Calculated properties

Within r2SCAN+rVV10, an adsorbed Ti monomer on Cu(110) stretched biaxially by 3% (remark: not checked against measurements; the adatom is metastable, as it's lower once it enters or rearranges the surface; a lower route may have been missed) is found to have an exchange-mechanism migration barrier of the adatom at the surface of 0.309 eV.